DFT results

Formula, Space group, Method, Result
Ba3In2N4, "C2/c, #15", DFT (r2SCAN), bulk modulus 72 GPa
B4FMg2Ti, "R-3m, #166", DFT (r2SCAN), magnetization M 0.0 μB per atom
Zn6Ti13O32, P2/m, hybrid DFT (HSE06), computed VBM–CBM gap 4.2 eV
Ca2Li3N4P, "P-3m1, #164", a fit to the RPA's screening (on r2SCAN's bands), inverse screening length 1.36 Å⁻¹